Q: What does r2SCAN+rVV10 give for monoclinic BiCdSe2I (C2/m)?
A: The centre of gravity of the occupied Se 4p states with respect to the top of the valence band is -2.08 eV, the number of electrons in occupied 5p states per I atom is 5.5 and the centre of gravity of the occupied I 5p states with respect to the top of the valence band is -1.76 eV.

Q: What does r2SCAN+rVV10 give for monoclinic K2CaNpTe4 (P2/m)?
A: The centre of gravity of the occupied Te 5s states with respect to the top of the valence band is -9.72 eV, the number of electrons in occupied 5p states per Te atom is 4.9 and the centre of gravity of the occupied Te 5p states with respect to the top of the valence band is -1.27 eV.